Relaxed structures from a DFT study of Sc on Ga's site at the threading edge (a-type) dislocation in GaN (P63mc)

They can include metastable forms and reference structures, such as a clean host or a free molecule. Learned potentials proposed many of the starting structures, and made any amorphous part.

The defect in the dipole's cell (Ga339N340Sc, charge +2), relaxed in r2SCAN:
680
Lattice="27.1054 0 -0.0001 1.511 27.6512 -0.0001 0 0 10.3674" pbc="T T T"
Ga 19.517 1.549 -0.001
Ga 16.186 1.61 0.003
Ga 12.816 1.77 0.004
Ga 2.557 1.937 -0.001
Ga 9.424 1.947 0.004
Ga 5.995 2.119 0
Ga 14.59 4.382 -0.001
Ga 4.124 4.728 0.003
Ga 7.864 4.747 0.006
Ga 16.331 7.069 -0.001
Ga 10.043 7.403 0.004
Ga 17.969 9.797 0.003
Ga 14.908 9.94 0.004
Ga 11.896 10.133 0.004
Ga 8.973 10.425 0
Ga 19.514 12.527 0.005
Ga 16.492 12.687 0.009
Ga 13.5 12.898 0.006
Ga 10.528 13.13 0.003
Ga 7.516 13.298 0
Ga 21.034 15.23 0.002
Ga 18.049 15.411 0.022
Ga 15.077 15.666 0.015
Ga 12.08 15.867 0.009
Ga 9.048 16.022 0.004
Ga 19.648 18.084 0.039
Ga 16.728 18.415 0.045
Ga 13.7 18.607 0.019
Ga 7.509 18.822 0.001
Ga 10.624 18.752 0.009
Ga 15.565 21.295 0.027
Ga 9.118 21.548 0.003
Ga 12.333 21.454 0.011
Ga 21.021 23.703 0.014
Ga 17.511 23.902 0.022
Ga 14.133 24.083 0.013
Ga 10.804 24.233 0.005
Ga 7.509 24.291 0
Ga 19.34 26.491 0.006
Ga 15.932 26.665 0.01
Ga 12.548 26.843 0.007
Ga 9.175 26.996 0.002
Ga 18.846 21.118 0.061
N 22.471 18.032 1.835
N 23.485 21.203 1.846
N 17.973 9.806 1.948
N 21.075 9.765 1.942
N 24.172 9.844 1.939
N 27.214 10.046 1.938
N 3.033 10.38 1.926
N 8.94 10.424 1.931
N 5.986 10.661 1.905
N 19.522 12.543 1.94
N 22.574 12.556 1.929
N 16.502 12.703 1.949
N 25.584 12.758 1.927
N 1.431 13.071 1.93
N 10.532 13.14 1.942
N 4.434 13.302 1.927
N 7.526 13.322 1.931
N 21.039 15.252 1.922
N 24.026 15.429 1.902
N 26.965 15.787 1.927
N 12.089 15.884 1.95
N 2.881 15.997 1.93
N 9.058 16.037 1.942
N 5.968 16.075 1.936
N 19.628 18.128 1.947
N 25.338 18.509 1.926
N 1.281 18.704 1.929
N 4.383 18.808 1.938
N 7.511 18.827 1.945
N 26.654 21.386 1.903
N 2.71 21.501 1.936
N 5.911 21.561 1.947
N 27.977 24.102 1.949
N 19.519 1.524 1.964
N 16.19 1.583 1.969
N 22.855 1.569 1.963
N 12.813 1.748 1.969
N 26.251 1.726 1.961
N 2.563 1.917 1.966
N 9.418 1.932 1.972
N 5.995 2.094 1.976
N 17.879 4.272 1.96
N 21.162 4.257 1.958
N 24.471 4.329 1.958
N 14.583 4.368 1.964
N 0.732 4.493 1.961
N 11.238 4.536 1.967
N 4.17 4.713 1.975
N 7.814 4.733 1.979
N 19.521 7 1.953
N 22.733 7.021 1.95
N 16.317 7.068 1.956
N 25.958 7.136 1.951
N 13.114 7.211 1.959
N 2.101 7.357 1.957
N 9.88 7.413 1.964
N 5.211 7.802 1.965
N 6.776 7.813 1.966
N 14.902 9.952 1.951
N 11.873 10.145 1.95
N 13.508 12.917 1.951
N 18.055 15.431 1.951
N 15.087 15.69 1.958
N 16.716 18.444 1.976
N 13.693 18.624 1.959
N 10.626 18.762 1.951
N 18.724 21.133 1.98
N 15.517 21.299 1.969
N 9.117 21.545 1.954
N 12.318 21.453 1.961
N 21.041 23.618 1.995
N 17.495 23.888 1.986
N 24.569 23.898 1.958
N 14.126 24.067 1.973
N 4.209 24.236 1.954
N 10.804 24.219 1.965
N 7.509 24.278 1.959
N 19.349 26.45 1.977
N 22.713 26.452 1.97
N 15.933 26.639 1.973
N 26.144 26.637 1.96
N 2.451 26.826 1.958
N 12.548 26.821 1.969
N 5.835 26.977 1.964
N 9.178 26.976 1.968
Ga 17.848 0.668 2.595
Ga 21.189 0.668 2.591
Ga 14.467 0.829 2.598
Ga 24.584 0.826 2.589
Ga 0.891 1.008 2.591
Ga 11.081 1.008 2.598
Ga 4.309 1.176 2.591
Ga 7.68 1.176 2.594
Ga 16.215 3.433 2.594
Ga 19.517 3.374 2.592
Ga 22.826 3.417 2.589
Ga 12.88 3.587 2.595
Ga 26.182 3.562 2.59
Ga 2.482 3.752 2.595
Ga 9.499 3.77 2.599
Ga 5.995 3.965 2.598
Ga 17.904 6.115 2.593
Ga 21.131 6.098 2.59
Ga 14.682 6.212 2.593
Ga 24.371 6.168 2.588
Ga 0.527 6.325 2.584
Ga 11.448 6.374 2.59
Ga 3.824 6.529 2.586
Ga 8.168 6.553 2.59
Ga 19.515 8.836 2.594
Ga 16.396 8.908 2.597
Ga 22.647 8.855 2.591
Ga 25.757 8.97 2.59
Ga 13.321 9.055 2.598
Ga 1.7 9.183 2.592
Ga 10.291 9.248 2.598
Ga 4.609 9.562 2.576
Ga 7.377 9.579 2.578
Ga 17.971 11.635 2.599
Ga 21.052 11.588 2.592
Ga 24.133 11.67 2.587
Ga 14.942 11.796 2.599
Ga 27.156 11.886 2.585
Ga 11.946 12 2.597
Ga 3.005 12.207 2.585
Ga 8.973 12.252 2.592
Ga 5.987 12.424 2.588
Ga 19.498 14.35 2.601
Ga 22.576 14.358 2.586
Ga 16.497 14.537 2.604
Ga 25.596 14.579 2.578
Ga 13.524 14.768 2.601
Ga 1.438 14.903 2.582
Ga 10.53 14.975 2.596
Ga 4.446 15.109 2.588
Ga 7.508 15.131 2.592
Ga 21.014 17.019 2.59
Ga 24.049 17.2 2.574
Ga 18.08 17.256 2.617
Ga 15.138 17.537 2.615
Ga 26.947 17.62 2.578
Ga 12.117 17.723 2.601
Ga 2.866 17.819 2.583
Ga 5.955 17.898 2.588
Ga 9.054 17.863 2.594
Ga 22.81 19.67 2.592
Ga 17.029 20.274 2.621
Ga 25.252 20.361 2.587
Ga 1.176 20.532 2.575
Ga 13.862 20.457 2.599
Ga 4.33 20.637 2.582
Ga 10.691 20.593 2.593
Ga 7.511 20.657 2.588
Ga 19.115 22.925 2.625
Ga 22.915 22.954 2.594
Ga 15.742 23.122 2.608
Ga 26.348 23.196 2.575
Ga 2.581 23.328 2.58
Ga 12.423 23.284 2.598
Ga 5.872 23.393 2.586
Ga 9.143 23.378 2.592
Ga 21.03 25.539 2.597
Ga 17.587 25.726 2.602
Ga 24.476 25.737 2.586
Ga 14.196 25.902 2.599
Ga 27.897 25.931 2.585
Ga 4.175 26.074 2.587
Ga 7.507 26.118 2.591
Ga 10.833 26.058 2.595
Sc 20.16 19.924 2.898
N 22.264 19.833 4.3
N 17.907 6.12 4.546
N 21.127 6.106 4.543
N 14.699 6.213 4.547
N 24.354 6.176 4.541
N 0.464 6.321 4.537
N 11.512 6.363 4.543
N 3.629 6.504 4.531
N 8.365 6.526 4.535
N 19.513 8.833 4.538
N 16.395 8.898 4.54
N 22.645 8.854 4.534
N 13.327 9.035 4.54
N 25.749 8.961 4.53
N 1.679 9.163 4.53
N 10.314 9.223 4.538
N 4.561 9.56 4.502
N 7.429 9.579 4.504
N 17.961 11.619 4.537
N 21.054 11.582 4.53
N 24.142 11.663 4.524
N 14.924 11.767 4.54
N 27.166 11.871 4.525
N 11.932 11.973 4.54
N 3.01 12.194 4.518
N 8.969 12.237 4.526
N 5.987 12.395 4.51
N 19.491 14.336 4.532
N 22.585 14.36 4.515
N 16.464 14.494 4.541
N 25.599 14.58 4.515
N 13.504 14.741 4.545
N 1.448 14.887 4.52
N 10.515 14.957 4.536
N 4.451 15.091 4.522
N 7.498 15.112 4.527
N 21.01 17.024 4.505
N 18.004 17.176 4.542
N 24.006 17.256 4.496
N 26.938 17.607 4.516
N 12.1 17.705 4.547
N 2.863 17.809 4.525
N 5.949 17.889 4.531
N 9.042 17.85 4.538
N 25.117 20.338 4.525
N 1.139 20.53 4.529
N 4.316 20.639 4.536
N 10.671 20.593 4.549
N 7.5 20.659 4.542
N 26.331 23.194 4.542
N 2.572 23.343 4.544
N 5.867 23.409 4.547
N 27.894 25.959 4.549
N 17.843 0.69 4.562
N 21.192 0.688 4.558
N 14.464 0.858 4.561
N 24.586 0.857 4.552
N 0.892 1.044 4.554
N 11.076 1.042 4.562
N 4.314 1.215 4.562
N 7.672 1.215 4.565
N 19.517 3.389 4.553
N 22.827 3.437 4.55
N 16.213 3.451 4.555
N 12.881 3.607 4.557
N 26.18 3.587 4.55
N 2.479 3.781 4.56
N 9.5 3.795 4.565
N 5.994 4.036 4.577
N 15.113 17.512 4.557
N 16.894 20.282 4.571
N 13.814 20.456 4.557
N 19.146 22.929 4.598
N 22.894 22.954 4.555
N 15.739 23.154 4.577
N 12.418 23.305 4.562
N 9.137 23.395 4.553
N 21.024 25.554 4.572
N 17.587 25.752 4.569
N 24.474 25.761 4.552
N 14.191 25.938 4.564
N 4.175 26.104 4.552
N 7.504 26.144 4.555
N 10.825 26.089 4.56
N 19.628 19.771 4.689
Ga 22.413 18.128 5.126
Ga 25.346 18.48 5.148
Ga 23.358 21.133 5.113
Ga 19.517 1.548 5.183
Ga 16.185 1.61 5.186
Ga 22.856 1.598 5.18
Ga 12.814 1.773 5.188
Ga 26.248 1.756 5.18
Ga 2.559 1.941 5.182
Ga 9.421 1.953 5.186
Ga 5.995 2.119 5.184
Ga 17.879 4.286 5.182
Ga 21.159 4.273 5.18
Ga 24.462 4.347 5.178
Ga 14.59 4.382 5.183
Ga 0.71 4.503 5.179
Ga 11.259 4.541 5.184
Ga 4.132 4.718 5.192
Ga 7.854 4.737 5.196
Ga 19.519 7.004 5.181
Ga 22.718 7.026 5.178
Ga 16.329 7.068 5.183
Ga 25.912 7.138 5.176
Ga 13.159 7.206 5.181
Ga 1.944 7.347 5.178
Ga 10.042 7.401 5.183
Ga 4.797 7.808 5.17
Ga 7.196 7.828 5.175
Ga 17.968 9.794 5.186
Ga 21.071 9.759 5.183
Ga 24.165 9.838 5.18
Ga 14.903 9.934 5.188
Ga 27.196 10.037 5.18
Ga 11.892 10.13 5.188
Ga 3.003 10.391 5.18
Ga 8.976 10.435 5.185
Ga 5.989 10.628 5.181
Ga 19.513 12.526 5.189
Ga 22.577 12.548 5.179
Ga 16.482 12.671 5.192
Ga 25.591 12.749 5.175
Ga 13.496 12.894 5.189
Ga 1.442 13.059 5.175
Ga 10.526 13.13 5.186
Ga 4.447 13.286 5.181
Ga 7.517 13.307 5.185
Ga 21.031 15.245 5.178
Ga 18.017 15.379 5.199
Ga 24.024 15.442 5.17
Ga 15.066 15.661 5.194
Ga 26.982 15.764 5.169
Ga 12.073 15.865 5.191
Ga 2.894 15.982 5.177
Ga 9.046 16.024 5.187
Ga 5.969 16.067 5.182
Ga 19.547 18.023 5.234
Ga 16.692 18.428 5.195
Ga 13.673 18.611 5.198
Ga 1.285 18.692 5.172
Ga 4.384 18.804 5.179
Ga 7.505 18.823 5.184
Ga 10.612 18.753 5.191
Ga 18.556 21.132 5.246
Ga 15.435 21.318 5.205
Ga 26.607 21.371 5.179
Ga 2.697 21.506 5.176
Ga 12.287 21.461 5.194
Ga 5.903 21.568 5.181
Ga 9.104 21.551 5.187
Ga 21.002 23.673 5.198
Ga 17.486 23.92 5.206
Ga 24.566 23.927 5.175
Ga 14.113 24.102 5.197
Ga 27.974 24.127 5.175
Ga 10.795 24.24 5.189
Ga 4.21 24.258 5.179
Ga 7.506 24.295 5.183
Ga 19.337 26.487 5.189
Ga 22.715 26.485 5.182
Ga 15.925 26.673 5.193
Ga 26.145 26.673 5.18
Ga 2.452 26.857 5.18
Ga 12.542 26.852 5.19
Ga 5.838 27.002 5.182
Ga 9.172 27 5.186
N 19.518 1.524 7.148
N 22.854 1.568 7.146
N 26.25 1.725 7.144
N 2.562 1.915 7.148
N 17.879 4.272 7.144
N 21.162 4.257 7.141
N 24.471 4.33 7.141
N 14.583 4.368 7.147
N 0.731 4.494 7.146
N 19.521 7 7.136
N 22.733 7.022 7.134
N 16.317 7.068 7.139
N 25.958 7.138 7.133
N 13.112 7.21 7.141
N 2.099 7.36 7.131
N 9.88 7.415 7.138
N 5.205 7.8 7.117
N 6.782 7.811 7.12
N 17.972 9.805 7.131
N 21.076 9.767 7.126
N 24.172 9.848 7.122
N 14.9 9.949 7.135
N 27.212 10.05 7.122
N 11.872 10.145 7.133
N 3.034 10.38 7.106
N 8.939 10.423 7.111
N 5.985 10.657 7.094
N 19.521 12.544 7.123
N 22.572 12.564 7.113
N 16.499 12.696 7.134
N 25.579 12.77 7.113
N 13.506 12.915 7.134
N 1.431 13.07 7.113
N 10.531 13.139 7.125
N 4.434 13.3 7.111
N 7.524 13.32 7.115
N 21.033 15.26 7.099
N 18.042 15.416 7.136
N 24.012 15.465 7.101
N 15.083 15.685 7.14
N 26.966 15.786 7.11
N 12.086 15.883 7.133
N 2.881 15.996 7.115
N 9.056 16.036 7.126
N 5.967 16.075 7.121
N 22.447 18.116 7.056
N 16.698 18.443 7.149
N 25.351 18.5 7.089
N 13.68 18.627 7.143
N 1.28 18.701 7.113
N 4.381 18.807 7.122
N 7.508 18.827 7.129
N 10.619 18.763 7.135
N 23.416 21.155 7.075
N 26.592 21.357 7.127
N 2.689 21.494 7.127
N 9.108 21.545 7.14
N 12.299 21.457 7.148
N 5.902 21.56 7.133
N 24.561 23.892 7.139
N 27.966 24.092 7.135
N 4.204 24.233 7.139
N 10.8 24.221 7.15
N 7.506 24.278 7.144
N 26.141 26.634 7.144
N 2.447 26.821 7.143
N 5.833 26.976 7.148
N 16.19 1.583 7.152
N 12.813 1.748 7.152
N 9.417 1.931 7.154
N 5.994 2.095 7.16
N 11.237 4.537 7.152
N 4.169 4.71 7.16
N 7.813 4.731 7.164
N 19.576 18.053 7.151
N 18.575 21.161 7.196
N 15.464 21.312 7.165
N 21.023 23.624 7.171
N 17.497 23.886 7.172
N 14.121 24.073 7.158
N 19.346 26.453 7.16
N 22.711 26.451 7.153
N 15.932 26.639 7.158
N 12.546 26.823 7.153
N 9.176 26.977 7.152
Ga 24.016 17.28 7.727
Ga 19.787 19.843 7.716
Ga 22.206 19.877 7.704
Ga 25.099 20.319 7.732
Ga 22.899 22.949 7.746
Ga 17.847 0.67 7.778
Ga 21.189 0.668 7.773
Ga 14.467 0.829 7.782
Ga 24.583 0.823 7.773
Ga 0.888 1.005 7.775
Ga 11.081 1.008 7.783
Ga 4.308 1.174 7.776
Ga 7.679 1.176 7.779
Ga 16.215 3.433 7.778
Ga 19.517 3.374 7.775
Ga 22.826 3.417 7.773
Ga 12.881 3.587 7.78
Ga 26.181 3.561 7.775
Ga 2.478 3.746 7.783
Ga 9.502 3.765 7.787
Ga 5.995 3.963 7.792
Ga 17.904 6.115 7.776
Ga 21.132 6.099 7.774
Ga 14.683 6.212 7.778
Ga 24.371 6.169 7.772
Ga 0.523 6.325 7.774
Ga 11.451 6.374 7.78
Ga 3.795 6.513 7.788
Ga 8.195 6.537 7.792
Ga 19.515 8.837 7.777
Ga 16.396 8.908 7.781
Ga 22.647 8.857 7.774
Ga 25.756 8.972 7.774
Ga 13.32 9.054 7.783
Ga 1.696 9.186 7.781
Ga 10.292 9.25 7.787
Ga 4.603 9.576 7.79
Ga 7.382 9.594 7.792
Ga 17.971 11.634 7.782
Ga 21.053 11.591 7.775
Ga 24.132 11.675 7.77
Ga 14.939 11.792 7.784
Ga 27.151 11.893 7.769
Ga 11.945 12 7.781
Ga 3.003 12.209 7.774
Ga 8.974 12.253 7.781
Ga 5.986 12.425 7.781
Ga 19.5 14.352 7.782
Ga 22.573 14.371 7.764
Ga 16.486 14.526 7.79
Ga 25.583 14.6 7.758
Ga 13.52 14.766 7.783
Ga 1.435 14.904 7.765
Ga 10.528 14.975 7.78
Ga 4.444 15.109 7.773
Ga 7.506 15.13 7.778
Ga 21.031 17.029 7.767
Ga 18.023 17.22 7.815
Ga 15.121 17.533 7.79
Ga 26.936 17.623 7.755
Ga 12.109 17.721 7.785
Ga 2.862 17.82 7.766
Ga 5.952 17.898 7.773
Ga 9.05 17.862 7.779
Ga 16.93 20.264 7.824
Ga 1.137 20.525 7.76
Ga 13.832 20.458 7.794
Ga 4.317 20.635 7.767
Ga 10.681 20.593 7.782
Ga 7.504 20.656 7.774
Ga 19.137 22.93 7.812
Ga 15.739 23.132 7.791
Ga 26.331 23.177 7.758
Ga 2.573 23.323 7.764
Ga 12.42 23.287 7.783
Ga 5.869 23.392 7.771
Ga 9.14 23.379 7.776
Ga 21.026 25.543 7.775
Ga 17.588 25.724 7.787
Ga 24.472 25.732 7.768
Ga 14.195 25.905 7.785
Ga 27.892 25.923 7.769
Ga 4.172 26.071 7.771
Ga 7.506 26.118 7.775
Ga 10.831 26.059 7.78
N 17.843 0.692 9.746
N 21.194 0.693 9.741
N 14.466 0.852 9.745
N 24.585 0.854 9.736
N 0.89 1.038 9.738
N 11.08 1.034 9.746
N 4.314 1.212 9.746
N 7.673 1.21 9.749
N 19.516 3.39 9.736
N 22.827 3.438 9.734
N 16.214 3.45 9.739
N 12.884 3.604 9.741
N 26.178 3.585 9.734
N 2.473 3.771 9.745
N 17.908 6.121 9.729
N 21.126 6.107 9.727
N 14.704 6.213 9.73
N 24.35 6.177 9.724
N 0.453 6.323 9.723
N 11.526 6.366 9.73
N 3.569 6.495 9.71
N 8.428 6.516 9.714
N 19.512 8.834 9.721
N 16.397 8.9 9.724
N 22.643 8.854 9.717
N 13.335 9.039 9.725
N 25.744 8.962 9.714
N 1.667 9.165 9.714
N 10.327 9.224 9.723
N 4.54 9.542 9.692
N 7.45 9.559 9.695
N 17.963 11.622 9.721
N 21.053 11.583 9.714
N 24.142 11.663 9.707
N 14.933 11.778 9.725
N 27.162 11.876 9.708
N 11.938 11.977 9.724
N 3.004 12.195 9.704
N 8.976 12.237 9.712
N 5.988 12.379 9.698
N 19.494 14.337 9.713
N 22.586 14.356 9.695
N 16.49 14.523 9.729
N 25.596 14.588 9.696
N 13.515 14.746 9.729
N 1.444 14.891 9.705
N 10.521 14.96 9.721
N 4.452 15.088 9.707
N 7.499 15.109 9.712
N 21.026 16.994 9.679
N 18.084 17.243 9.741
N 24.003 17.279 9.66
N 15.15 17.52 9.738
N 26.922 17.615 9.703
N 12.119 17.71 9.731
N 2.858 17.81 9.71
N 5.949 17.889 9.716
N 9.049 17.851 9.723
N 20.248 19.857 9.687
N 21.834 19.864 9.673
N 24.953 20.308 9.689
N 28.196 20.524 9.713
N 4.302 20.638 9.721
N 10.7 20.592 9.737
N 7.504 20.658 9.727
N 22.864 22.965 9.72
N 26.307 23.185 9.724
N 2.563 23.339 9.727
N 12.433 23.298 9.746
N 5.865 23.407 9.731
N 9.143 23.391 9.737
N 24.469 25.758 9.736
N 14.201 25.924 9.749
N 27.888 25.95 9.732
N 4.173 26.099 9.736
N 7.505 26.14 9.739
N 10.829 26.083 9.745
N 9.507 3.785 9.75
N 5.994 4.032 9.764
N 17.134 20.25 9.775
N 13.9 20.453 9.751
N 19.205 22.939 9.777
N 15.775 23.134 9.758
N 21.029 25.573 9.754
N 17.598 25.74 9.754
Ga 4.88 7.721 10.28
Ga 7.114 7.739 10.285
Ga 24.021 15.445 10.336
Ga 22.42 18.076 10.296
Ga 25.331 18.482 10.34
Ga 23.249 21.16 10.303
Ga 26.531 21.352 10.322
Ga 22.857 1.6 10.364
Ga 26.247 1.754 10.364
Ga 17.879 4.287 10.366
Ga 21.159 4.274 10.364
Ga 24.462 4.348 10.361
Ga 0.709 4.505 10.36
Ga 11.262 4.543 10.365
Ga 19.519 7.005 10.365
Ga 22.717 7.026 10.362
Ga 25.908 7.139 10.36
Ga 13.165 7.208 10.365
Ga 1.944 7.35 10.366
Ga 21.07 9.76 10.366
Ga 24.164 9.838 10.363
Ga 27.192 10.04 10.363
Ga 3.006 10.382 10.362
Ga 5.989 10.59 10.355
Ga 22.578 12.546 10.362
Ga 25.589 12.753 10.356
Ga 1.44 13.06 10.359
Ga 4.449 13.277 10.364
Ga 26.98 15.768 10.352
Ga 2.895 15.98 10.36
Ga 5.969 16.064 10.365
Ga 1.276 18.69 10.355
Ga 4.381 18.803 10.362
Ga 2.673 21.501 10.353
Ga 5.9 21.566 10.363
Ga 24.555 23.925 10.36
Ga 27.964 24.116 10.358
Ga 4.206 24.253 10.362
Ga 22.717 26.493 10.366
Ga 26.144 26.67 10.364
Ga 2.449 26.851 10.363
Ga 5.838 26.999 10.365
